formula & system & method & remark & energy of the transition state with respect to the separated reactants [eV] & activation barrier relative to the adsorbed state [eV] & reaction energy with the products still adsorbed, referenced to the separated reactants [eV] & reaction energy to the fully separated products, referenced to the separated reactants [eV] \\
\hline
methylated a-SiO2 slab modeling SiOCH, bearing 2.8 Si-CH3 groups and 1.4 OH groups per nm² & reaction [C4H9O3P]H* + RuCp2 → [C4H9O3P]Ru(C5H5)* + CpH (RuCp2 = bis(cyclopentadienyl)ruthenium) at a full inhibitor layer of butylphosphonic acid (bound by BuPO3H2 + OH* → PC4H10O3* + H2O; 0.7 per nm²), surface cell area 1.45 nm² & rev-vdW-DF2//r²SCAN+rVV10 & not checked against measurements; one patch of a glass that a learned potential made; the slab may have a lower form & 1.40 & 2.07 & 0.45 & 1.75 \\